[DFT-PBEsol] NbWO4 (Cmmm), (010) surface, 3.5 Å film: work function Φ = 5.09 eV
[DFT (LDA)] ordered PbSnSe0.5S2.5, nanosheet: mixing energy relative to isostructural PbSnSe3 and PbSnS3 sheets = 10.40 meV atom⁻¹
[DFT-PBEsol] In4P3N (P-43m): ρ_calc = 5.204 g/cm³, mean nearest-neighbor separation = 2.346 Å, unit cell dimension a = 5.653 Å, average bond length from P to its 4 closest atoms = 2.525 Å, average bond length from N to its 4 closest atoms = 2.239 Å
[PET-MAD-S 1.6+D3(BJ) (machine-learned potential)] YInGa4Al2N8 (Pm): ΔH_f = -0.92 eV/atom